DFT results

We ran DFT (PBEsol) on Li2TaNbO6 (R3) (+1.6% biaxial strain in the (0001) plane) and found that its orientationally averaged effective hole mass (harmonic average) is 2.164 m_e, its elastic strain energy is 3.407 meV atom⁻¹ and its average in-plane stress (σ<sub>xx</sub> + σ<sub>yy</sub>)/2 (tensile > 0) is 3.416 GPa.
We ran DFT (PBEsol) on Al<sub>2</sub>ScGaO<sub>6</sub> (R3) ((0001) biaxial strain, ε<sub>∥</sub> = -2.25%, ε<sub>⊥</sub> = 0) and found that its orientationally averaged effective hole mass (harmonic average) is 1.581 m_e, its elastic strain energy is 18.89 meV atom⁻¹ and its average in-plane stress (σ<sub>xx</sub> + σ<sub>yy</sub>)/2 (tensile > 0) is -14.03 GPa.
We ran AM05 on Ti2N2O (Cmc21) (remark: doubtful) and found that its orientationally averaged effective hole mass (harmonic average) is 1.734 m_e.
When Na<sub>3</sub>Cl<sub>2</sub>I (P-6m2) is calculated with DFT-LDA, the orientationally averaged effective hole mass (harmonic average) is 0.594 m_e, the Hill-averaged shear modulus G<sub>H</sub> is 9.73 GPa, the Hill Young's modulus E<sub>H</sub> is 26.04 GPa, the elastic stiffness coefficient c<sub>11</sub> is 44.32 GPa and the elastic stiffness coefficient c<sub>12</sub> is 19.00 GPa.
We ran DFT (PBEsol) on Li<sub>2</sub>Na<sub>2</sub>OS (R-3m) (remark: doubtful) and found that its orientationally averaged effective hole mass (harmonic average) is 0.929 m_e.
We ran DFT (PBEsol) on SnSi<sub>5</sub>Ge<sub>6</sub> (Cm) (+0.5% [010] uniaxial strain) (remark: doubtful: the gap is so narrow that the bands may be inverted) and found that its orientationally averaged effective hole mass (harmonic average) is 0.118 m_e.
When K2NaAlF6 (Fm-3m) is calculated with GLLB-SC (remark: doubtful), the orientationally averaged effective hole mass (harmonic average) is 5.578 m_e.
We ran optB86b-vdW on GaB<sub>3</sub>N<sub>2</sub>P<sub>2</sub> (Pmm2) and found that its orientationally averaged effective hole mass (harmonic average) is 0.424 m_e.
When HgZnS2 (P-3m1) is calculated with rev-vdW-DF2, the orientationally averaged effective hole mass (harmonic average) is 0.174 m_e.
We ran DFT (PBE) on ZrSi<sub>3</sub>O<sub>8</sub> (P2/m) and found that its orientationally averaged effective hole mass (harmonic average) is 1.786 m_e.
When GeSi<sub>2</sub>N<sub>4</sub> (Pm) is calculated with GFN1-xTB (tight binding), the orientationally averaged effective hole mass (harmonic average) is 1.972 m_e.
When NbK<sub>3</sub>O<sub>8</sub> (I-42m) is calculated with r2SCAN meta-GGA (remark: doubtful), the orientationally averaged effective hole mass (harmonic average) is 4.336 m_e.
We ran r²SCAN+D3(BJ) on Mo<sub>2</sub>SSe<sub>3</sub> (P3m1) (ε<sub>biax</sub> = +1% in the (0001) plane) and found that its orientationally averaged effective hole mass (harmonic average) is 0.815 m_e, its elastic strain energy is 2.625 meV atom⁻¹ and its average in-plane stress (σ<sub>xx</sub> + σ<sub>yy</sub>)/2 (tensile > 0) is 2.289 GPa.
We ran SCAN on InGaO3 (Cm) (remark: doubtful) and found that its orientationally averaged effective hole mass (harmonic average) is 5.818 m_e.
When Ti<sub>2</sub>BaO<sub>5</sub> (C2) ((100) biaxial strain, ε<sub>∥</sub> = -3.6%, ε<sub>⊥</sub> = 0) is calculated with DFT (PBEsol), the orientationally averaged effective hole mass (harmonic average) is 2.124 m_e, the elastic strain energy is 35.79 meV atom⁻¹ and the average in-plane stress (σ<sub>xx</sub> + σ<sub>yy</sub>)/2 (tensile > 0) is -13.93 GPa.
We ran DFT (PBEsol) on InGaAlN3 (Cc) (remark: doubtful) and found that its orientationally averaged effective hole mass (harmonic average) is 0.418 m_e.
We ran r2SCAN meta-GGA on a sheet of ZrSSe and found that its orientationally averaged effective hole mass (harmonic average) is 0.234 m_e.
We ran rVV10 on SnHfN<sub>2</sub>F<sub>2</sub> (P-4m2) and found that its orientationally averaged effective hole mass (harmonic average) is 1.633 m_e.
When SiO<sub>2</sub> (C2/c) (-1.5% [100] uniaxial strain) is calculated with GLLB-SC (remark: doubtful), the orientationally averaged effective hole mass (harmonic average) is 3.321 m_e.
We ran rev-vdW-DF2 on Sn2PF (Pmn21) and found that its orientationally averaged effective hole mass (harmonic average) is 0.500 m_e.
When KScTi2O6 (P4/mmm) is calculated with revPBE, the orientationally averaged effective hole mass (harmonic average) is 1.198 m_e.
When MgGeO<sub>2</sub> (P4mm) is calculated with revTPSS (remark: doubtful), the orientationally averaged effective hole mass (harmonic average) is 1.568 m_e.
When Mo<sub>3</sub>WSe<sub>2</sub>Te<sub>6</sub> (P3m1) is calculated with DFT (PBE), the orientationally averaged effective hole mass (harmonic average) is 0.697 m_e.
When PbHfSr<sub>2</sub>O<sub>6</sub> (Fm-3m) is calculated with DFT (PBE), the orientationally averaged effective hole mass (harmonic average) is 1.296 m_e, the Hill-averaged shear modulus G<sub>H</sub> is 67.48 GPa, the Hill Young's modulus E<sub>H</sub> is 173.4 GPa, the elastic stiffness coefficient c<sub>11</sub> is 257.9 GPa and the elastic stiffness coefficient c<sub>12</sub> is 72.78 GPa.
When Pb<sub>3</sub>S<sub>2</sub>Se (I4/mmm) (ε<sub>biax</sub> = +1.6% in the (001) plane) is calculated with DFT (PBEsol), the orientationally averaged effective hole mass (harmonic average) is 0.149 m_e.
When Ti<sub>2</sub>MgBaO<sub>6</sub> (Pmm2) is calculated with BLYP (remark: doubtful), the orientationally averaged effective hole mass (harmonic average) is 1.633 m_e.
When SnK<sub>4</sub>S<sub>4</sub> (P-43m) (ε<sub>biax</sub> = -1.5% in the (001) plane) is calculated with PBEsol+D3(BJ) (remark: doubtful), the orientationally averaged effective hole mass (harmonic average) is 3.191 m_e.
When SnTiPb<sub>2</sub>O<sub>6</sub> (P4/mmm) is calculated with DFT (PBE), the orientationally averaged effective hole mass (harmonic average) is 0.477 m_e.
We ran mBJ on NaLiNb2O6 (R3) and found that its orientationally averaged effective hole mass (harmonic average) is 4.000 m_e.
When NbLuO<sub>4</sub> (P-4m2) is calculated with DFT (PBEsol), the orientationally averaged effective hole mass (harmonic average) is 1.348 m_e.
When GaNaK<sub>2</sub>As<sub>2</sub> (Ibam) ((001) biaxial strain, ε<sub>∥</sub> = -3%, ε<sub>⊥</sub> = 0) is calculated with DFT (PBEsol) (remark: doubtful), the orientationally averaged effective hole mass (harmonic average) is 0.392 m_e.
We ran DFT (PBE) on AuCu3OS (R3m) (remark: doubtful) and found that its orientationally averaged effective hole mass (harmonic average) is 0.496 m_e, its polycrystalline Poisson's ratio ν (Hill average) is 0.474, its longitudinal wave velocity of the polycrystalline aggregate is 3.630 km s⁻¹, its polycrystalline transverse sound velocity is 0.799 km s⁻¹ and its Debye temperature Θ<sub>D</sub> from the average sound velocity is 104.5 K.